With DFT-PBEsol, we obtain for monoclinic LaThN₂I (P2₁/m) an arithmetic mean of the Voigt and Reuss shear moduli of 17.69 GPa, a polycrystalline Young's modulus (Hill) of 47.51 GPa, a VRH Poisson's ratio of 0.343, a longitudinal wave velocity of the polycrystalline aggregate of 3.252 km s⁻¹ and a transverse acoustic velocity vT in polycrystalline form of 1.589 km s⁻¹. Calculations on monoclinic In₃GaAlAs₅ (Cm) with DFT-PBEsol yield an arithmetic mean of the Voigt and Reuss shear moduli of 31.31 GPa, a polycrystalline Young's modulus (Hill) of 80.16 GPa, a VRH Poisson's ratio of 0.280, a theoretical Vickers hardness (Hv, empirical model) of 4.729 GPa, a longitudinal wave velocity of the polycrystalline aggregate of 4.422 km s⁻¹ and a transverse acoustic velocity vT in polycrystalline form of 2.445 km s⁻¹. Calculations on zinc blende MgTe with DFT (r2SCAN) yield an arithmetic mean of the Voigt and Reuss shear moduli of 13.77 GPa, a polycrystalline Young's modulus (Hill) of 36.86 GPa, an elastic constant C11 of 48.92 GPa, an elastic constant C12 of 32.40 GPa, an elastic constant C44 of 19.40 GPa and a maximum zone-centre vibrational frequency of the computational cell of 284.7 cm-1. Calculations on tetragonal LaTiBN (P4/nmm) with MACE-MPA-0 (machine-learned potential) yield an arithmetic mean of the Voigt and Reuss shear moduli of 51.46 GPa, a polycrystalline Young's modulus (Hill) of 136.8 GPa, an elastic constant C11 of 197.0 GPa, an elastic constant C12 of 132.9 GPa, an elastic constant C13 of 93.52 GPa and an elastic constant C33 of 180.2 GPa. Calculations on trigonal Pb₂BO₃Br (P321) with SevenNet-0 (machine-learned potential) yield an arithmetic mean of the Voigt and Reuss shear moduli of 11.03 GPa, a polycrystalline Young's modulus (Hill) of 29.24 GPa, an elastic constant C11 of 62.08 GPa, an elastic constant C12 of 36.68 GPa, an elastic constant C13 of 11.79 GPa and an elastic constant C33 of 32.21 GPa. Calculations on rhombohedral Lu₂SnN (R-3m) with SevenNet-l3i5 (machine-learned potential) yield an arithmetic mean of the Voigt and Reuss shear moduli of 49.88 GPa, a polycrystalline Young's modulus (Hill) of 132.7 GPa, an elastic constant C11 of 188.4 GPa, an elastic constant C12 of 95.08 GPa, an elastic constant C13 of 98.71 GPa and an elastic constant C33 of 216.7 GPa. Calculations on rhombohedral Cd₅S₂Se₂Te (R3m) with Stillinger-Weber (force field) yield an arithmetic mean of the Voigt and Reuss shear moduli of 30.53 GPa, a polycrystalline Young's modulus (Hill) of 76.86 GPa, an elastic constant C11 of 93.65 GPa, an elastic constant C12 of 33.26 GPa, an elastic constant C13 of 30.48 GPa and an elastic constant C33 of 102.4 GPa. With DFT (r2SCAN), we obtain for monoclinic Ag₂CdSiSe₂Te₂ (C2) an arithmetic mean of the Voigt and Reuss shear moduli of 14.48 GPa, a polycrystalline Young's modulus (Hill) of 39.31 GPa, a VRH Poisson's ratio of 0.358, a longitudinal wave velocity of the polycrystalline aggregate of 3.413 km s⁻¹ and a transverse acoustic velocity vT in polycrystalline form of 1.606 km s⁻¹. With PET-OMAD-S (machine-learned potential), we obtain for monoclinic K₅AuBr₄ (C2/m) an arithmetic mean of the Voigt and Reuss shear moduli of 7.51 GPa, a polycrystalline Young's modulus (Hill) of 19.30 GPa, a VRH Poisson's ratio of 0.284, a longitudinal wave velocity of the polycrystalline aggregate of 2.734 km s⁻¹, a transverse acoustic velocity vT in polycrystalline form of 1.500 km s⁻¹ and a Debye temperature from elastic wave velocities of 151.6 K. With PET-MAD-S 1.6 (machine-learned potential), we obtain for tetragonal YScRuAg (P4mm) an arithmetic mean of the Voigt and Reuss shear moduli of 39.15 GPa, a polycrystalline Young's modulus (Hill) of 101.7 GPa, an elastic constant C11 of 177.6 GPa, an elastic constant C12 of 27.40 GPa, an elastic constant C13 of 60.03 GPa and an elastic constant C33 of 113.1 GPa. Calculations on InGa5Sb6 (R3) with DFT-PBEsol yield an arithmetic mean of the Voigt and Reuss shear moduli of 27.72 GPa, a polycrystalline Young's modulus (Hill) of 69.98 GPa, an elastic constant C11 of 89.75 GPa, an elastic constant C12 of 33.09 GPa, an elastic constant C13 of 23.11 GPa and an elastic constant C33 of 103.5 GPa. With PET-OMat-S (machine-learned potential), we obtain for tetragonal KCu₂As₂ (I4/mmm) an arithmetic mean of the Voigt and Reuss shear moduli of 25.94 GPa, a polycrystalline Young's modulus (Hill) of 67.54 GPa, an elastic constant C11 of 105.8 GPa, an elastic constant C12 of 23.39 GPa, an elastic constant C13 of 40.93 GPa and an elastic constant C33 of 89.27 GPa. With SevenNet-0 (machine-learned potential), we obtain for orthorhombic Ga₂Al₃P₄As (Imm2) an arithmetic mean of the Voigt and Reuss shear moduli of 31.26 GPa, a polycrystalline Young's modulus (Hill) of 82.61 GPa, a VRH Poisson's ratio of 0.321, a theoretical Vickers hardness (Hv, empirical model) of 4.721 GPa, a longitudinal wave velocity of the polycrystalline aggregate of 6.032 km s⁻¹ and a transverse acoustic velocity vT in polycrystalline form of 3.096 km s⁻¹. Calculations on orthorhombic Mo₃B₄ (Immm) with PET-OMAD-S (machine-learned potential) yield an arithmetic mean of the Voigt and Reuss shear moduli of 164.8 GPa, a polycrystalline Young's modulus (Hill) of 414.7 GPa, a VRH Poisson's ratio of 0.258, a longitudinal wave velocity of the polycrystalline aggregate of 7.814 km s⁻¹, a transverse acoustic velocity vT in polycrystalline form of 4.463 km s⁻¹ and a Debye temperature from elastic wave velocities of 697.4 K. Calculations on tetragonal Tl₂AlH₅ (P4/mmm) with DFT-PBEsol yield an arithmetic mean of the Voigt and Reuss shear moduli of 13.10 GPa, a polycrystalline Young's modulus (Hill) of 33.84 GPa, an elastic constant C11 of 50.74 GPa, an elastic constant C12 of 0.89 GPa and an elastic constant C13 of 21.65 GPa. Calculations on orthorhombic GeGa₂O₄ (Ama2) with MACE-MPA-0 (machine-learned potential) yield an arithmetic mean of the Voigt and Reuss shear moduli of 19.81 GPa, a polycrystalline Young's modulus (Hill) of 51.80 GPa, a VRH Poisson's ratio of 0.307, a longitudinal wave velocity of the polycrystalline aggregate of 4.102 km s⁻¹, a transverse acoustic velocity vT in polycrystalline form of 2.163 km s⁻¹ and a Debye temperature from elastic wave velocities of 289.0 K. With PET-OMat-S (machine-learned potential), we obtain for orthorhombic B₂NP (Pmc2₁) an arithmetic mean of the Voigt and Reuss shear moduli of 211.4 GPa, a polycrystalline Young's modulus (Hill) of 481.9 GPa, a VRH Poisson's ratio of 0.140, a theoretical Vickers hardness (Hv, empirical model) of 31.92 GPa, a longitudinal wave velocity of the polycrystalline aggregate of 12.60 km s⁻¹ and a transverse acoustic velocity vT in polycrystalline form of 8.153 km s⁻¹. With DFT-PBEsol, we obtain for tetragonal W₂TaAl (P4₂/mmc) an arithmetic mean of the Voigt and Reuss shear moduli of 132.7 GPa, a polycrystalline Young's modulus (Hill) of 336.7 GPa, an elastic constant C11 of 494.6 GPa, an elastic constant C12 of 120.0 GPa, an elastic constant C13 of 124.2 GPa and an elastic constant C33 of 455.2 GPa. With SevenNet-0 (machine-learned potential), we obtain for cubic Ru₄NiRh₃P₄ (P-43m) an arithmetic mean of the Voigt and Reuss shear moduli of 55.28 GPa, a polycrystalline Young's modulus (Hill) of 154.1 GPa, an elastic constant C11 of 344.4 GPa, an elastic constant C12 of 191.3 GPa, an elastic constant C44 of 44.38 GPa and a VRH Poisson's ratio of 0.394. Calculations on orthorhombic Mg₂Cd₂Se₃S (Imm2) with PET-OMAD-S (machine-learned potential) yield an arithmetic mean of the Voigt and Reuss shear moduli of 36.06 GPa, a polycrystalline Young's modulus (Hill) of 91.89 GPa, a maximum zone-centre vibrational frequency of the computational cell of 244.9 cm-1, a mixing energy relative to MgCdS₂ and MgCdSe₂ in the I41/amd structure of 9.477 meV atom⁻¹, a VRH Poisson's ratio of 0.274 and a longitudinal wave velocity of the polycrystalline aggregate of 4.619 km s⁻¹. Calculations on orthorhombic TiW₆Ga (Amm2) with DFT-PBEsol yield an arithmetic mean of the Voigt and Reuss shear moduli of 109.3 GPa, a polycrystalline Young's modulus (Hill) of 287.6 GPa, a VRH Poisson's ratio of 0.315, a longitudinal wave velocity of the polycrystalline aggregate of 4.984 km s⁻¹, a transverse acoustic velocity vT in polycrystalline form of 2.590 km s⁻¹ and a Debye temperature from elastic wave velocities of 345.8 K. Calculations on trigonal KAsS₂ (P-3m1) with PET-OMat-S+D3(BJ) (machine-learned potential) yield an arithmetic mean of the Voigt and Reuss shear moduli of 28.69 GPa, a polycrystalline Young's modulus (Hill) of 72.21 GPa, an elastic constant C11 of 85.28 GPa, an elastic constant C12 of 30.82 GPa, an elastic constant C13 of 29.78 GPa and an elastic constant C33 of 97.41 GPa. With DFT-PBEsol, we obtain for monoclinic Cs₂Na₂MgZnO₄ (C2) an arithmetic mean of the Voigt and Reuss shear moduli of 20.82 GPa, a polycrystalline Young's modulus (Hill) of 55.36 GPa, a maximum zone-centre vibrational frequency of the computational cell of 525.0 cm-1, a mixing energy relative to CsNaZnO₂ and CsNaMgO₂ in the C2/c structure of -2.659 meV atom⁻¹, a VRH Poisson's ratio of 0.330 and a longitudinal wave velocity of the polycrystalline aggregate of 4.176 km s⁻¹. Calculations on monoclinic YCuS₂ (P2/m) with PET-OMAD-S (machine-learned potential) yield an arithmetic mean of the Voigt and Reuss shear moduli of 37.18 GPa, a polycrystalline Young's modulus (Hill) of 95.24 GPa, a VRH Poisson's ratio of 0.281, a longitudinal wave velocity of the polycrystalline aggregate of 5.166 km s⁻¹, a transverse acoustic velocity vT in polycrystalline form of 2.852 km s⁻¹ and a Debye temperature from elastic wave velocities of 350.5 K.